Computed values

Calculations on Fe5CoB6 [Amm2] with PBE yield a density of states within about 0.4 eV of the Fermi level of 0.744 states/eV per atom, a spin polarisation near the Fermi level of -43.02 % and a largest spin moment on one atom of 1.460 μB.
With r²SCAN, we obtain for cubic Rb2SiF6 (+1% strain along the [001] axis, no transverse cell relaxation) an energy relative to the unstrained cell of 0.171 meV/atom and a uniaxial stress, positive in tension of 0.334 GPa.
With GFN1-xTB (tight binding), we obtain for ordered Si0.5Ge0.375Sn0.125 [Pm] (-2% (001) biaxial strain) an energy relative to the unstrained cell of 7.928 meV/atom and a mean in-plane stress, positive in tension of -2.484 GPa.
Calculations on Ta3NbC4 [P4/mmm] with MACE-MPA-0 (machine-learned potential) yield a formation energy of -0.62 eV per atom.
Calculations on Hg8S7Se [P3m1] with PET-OMAD-S (machine-learned potential) yield a lowest optical phonon at the zone centre (negative if imaginary) of 12.48 cm⁻¹.
Calculations on ordered InSe0.75S0.25 [R3m] (-2.4% (0001) biaxial strain, out-of-plane dimension fixed) with PBE+D3(BJ) yield a mean distance to the nearest neighbour of 2.609 Å, a shortest distance from S to its first shell of neighbours of 2.542 Å and a longest distance from S to its first shell of neighbours of 2.542 Å.
With GW (G₀W₀@LDA), we obtain for B1 RbCl (P = 3 GPa) a calculated band gap of 8.09 eV. Experimentally, RbCl (NaCl structure, Fm-3m) at ambient pressure has a band gap of 8.5 eV.
With r²SCAN, we obtain for AgZnFeF6 [P321] a net magnetic moment of 0.18 μB per atom.
Calculations on ordered Cd0.75Zn0.25Te [P-43m] with PBEsol+D3(BJ) yield a volume of 31.4 Å³ per atom.
With r2SCAN+D4, we obtain for K [Im-3m] an elastic constant C44 of 2.71 GPa and a Poisson's ratio (Hill average) of 0.339. When it is measured, the C44 is 1.9 GPa (bcc, 298 K) and the Poisson's ratio is 0.35 (bcc).
Calculations on Si2GeO6 [C222] (+2% (010) biaxial strain) with r²SCAN yield an energy relative to the unstrained cell of 6.449 meV/atom and a mean in-plane stress, positive in tension of 3.780 GPa.
Calculations on InScAsI [P-6m2] with LDA yield a volume of 29.1 Å³ per atom.